Calculated properties

When InAlO3 (R3m) is calculated with MACE-MPA-0+D3(BJ) (machine-learned potential), the lowest optical phonon frequency at Γ (imaginary shown as negative) is 60.43 1/cm.
We ran PET-OMat-S (machine-learned potential) on ZnTiNiO4 (Imma) and found that its lowest optical phonon frequency at Γ (imaginary shown as negative) is -64.06 1/cm.
When zinc silicon nitride (P3m1) (+1% axial strain along [0001] at fixed cross-section) is calculated with PBEsol, the lowest optical phonon frequency at Γ (imaginary shown as negative) is 163.4 1/cm.
We ran PBEsol on ordered KCl0.5Br0.5 (R-3m) ((0001) plane strained biaxially by -0.5%) and found that its lowest optical phonon frequency at Γ (imaginary shown as negative) is 85.94 1/cm.
When galena (PbS) (Fm-3m) (+2.25% biaxial strain in the (001) plane, other dimensions held) is calculated with PBE, the lowest optical phonon frequency at Γ (imaginary shown as negative) is -57.68 1/cm.
When LaNiZn2 (Cmmm) is calculated with MACE-MPA-0 (machine-learned potential), the lowest optical phonon frequency at Γ (imaginary shown as negative) is 53.67 1/cm.
When rutile-type zirconium(IV) oxide (P4_2/mnm) is calculated with PET-MAD-S 1.6 (machine-learned potential), the lowest optical phonon frequency at Γ (imaginary shown as negative) is 105.2 1/cm.
When ordered Sc0.5In0.25Al0.25N (C2/m) (+2.4% uniaxial strain parallel to [100]) is calculated with PBE, the lowest optical phonon frequency at Γ (imaginary shown as negative) is 128.0 1/cm.
We ran r2SCAN on LaB2 (P6/mmm) ((11-20) plane strained biaxially by +3%) and found that its lowest optical phonon frequency at Γ (imaginary shown as negative) is 251.1 1/cm.
When a two-dimensional structure of cadmium diiodide is calculated with PBEsol, the lowest optical phonon frequency at Γ (imaginary shown as negative) is 51.45 1/cm.
We ran PET-OMAD-S+D3(BJ) (machine-learned potential) on GaBNAs (P-6m2) (+2% uniaxial strain parallel to [11-20]) and found that its lowest optical phonon frequency at Γ (imaginary shown as negative) is 36.86 1/cm.
When LiRuCd2 (Fm-3m) is calculated with PET-OMat-S (machine-learned potential), the lowest optical phonon frequency at Γ (imaginary shown as negative) is 128.2 1/cm.